* (10$\bar{1}$0)-oriented MoTiN$_2$ surface [P$\bar{3}$m1, #164], 7.4 Å film: DFT (PBEsol) specific surface energy 2.3 J/m2
* ordered In$_{0.25}$Ga$_{0.5}$Al$_{0.25}$As [P$\bar{4}$m2, #115], Cd substituting for In (Cd$_{\mathrm{In}}$), 1 in 4: r2SCAN meta-GGA unit-cell edge length a 4.056 Å, c 11.71 Å, average nearest-neighbor distance at the 4-coordinate dopant site 2.614 Å, change in average atomic volume -0.216 %
* β-trigermanium tetranitride, S substituting for N (S$_{\mathrm{N}}$) (site 2 of 2), 6.25% S: DFT (PBEsol) unit-cell edge length a 8.259 Å, c 3.138 Å, average nearest-neighbor distance at the 3-coordinate dopant site 2.259 Å, change in average atomic volume 5.480 %
* (11$\bar{2}$0)-oriented α-lithium aluminium oxide surface, 9.8 Å film: DFT (PBEsol) VBM depth below vacuum 5.8 eV